[scalar-relativistic MP2] pair of neutral Ar and Cr atoms in vacuum, pair energy minus the sum of the isolated-atom energies, lowest state found (remark: not checked against measurements; less sure, as one determinant describes the pair poorly): potential energy of interaction with the atoms 1.5 Å apart = 11.69 eV